rev-vdW-DF2 gives MoSeTe in P-6m2 a mean electron effective mass of 0.70 m_e.
PBE gives Zr₂Co₂AsSb in R3m (remark: doubtful) a hole mass (harmonic mean over directions) of 0.975 m_e.
WC gives Li₄Co₃NiO₈ in R3̄m a calculated band gap of 0.00 eV.
SevenNet-l3i5 (machine-learned potential) predicts that SiGe₉ in Imm2 (-0.5% biaxial strain in the (100) plane) has an energy relative to the unstrained cell of 0.419 meV/atom and a mean in-plane stress, positive in tension of -0.572 GPa.
GFN1-xTB (tight binding) predicts that NbWS₄ in P6̄m2 (+4.5% biaxial strain in the (0001) plane) (remark: without LO-TO splitting) has a highest zone-center phonon frequency of 401 cm-1.
HSE06@PBE gives a free-standing 2D crystal of InGaSSe (-1% biaxial strain in its plane) a calculated band gap of 2.18 eV.
PBEsol predicts that Au4NF in P-43m has a density of 12.25 g/cm³ and a longest distance from Au to its first shell of neighbours of 2.181 Å.
MACE-MPA-0 (machine-learned potential) predicts that HfTi₃VN₅ in Cm (+1% biaxial strain in the (100) plane) has an energy relative to the unstrained cell of 2.755 meV/atom and a mean in-plane stress, positive in tension of 4.411 GPa.
PBE+D3(BJ) predicts that Ga2S2Se in P-3m1 has a volume of 22.7 Å³/atom.
PBE gives In₂Te₅ in I4/m a hole mass (harmonic mean over directions) of 0.454 m_e.
PBE+D3(BJ) predicts that Zr2Sn2SSe7 in Cm (-4.5% biaxial strain in the (100) plane, other dimensions held) has a density of states within about 0.4 eV of the Fermi level of 0.220 states/eV per atom, an energy relative to the unstrained cell of 42.51 meV/atom and a mean in-plane stress, positive in tension of -6.559 GPa.
WC gives Mg₇Hf in Fm3̄m a density of states within about 0.2 eV of the Fermi level of 0.899 states/eV per atom.
vdW-DF-cx predicts that Sr₂HfTiO₆ in Amm2 (remark: doubtful: it includes the strain energy of another functional's geometry) has a formation energy of -3.66 eV/atom.
LDA predicts that Pb₃HfNb₂O₉ in Cmmm has a formation energy of -2.54 eV/atom.
PBEsol predicts that W₂MoSi₆ in I4/mmm has a formation energy of -0.50 eV/atom.
SevenNet-0 (machine-learned potential) predicts that Th₂Al in I4/mcm has a lowest optical phonon at the zone centre (negative if imaginary) of 48.27 cm⁻¹.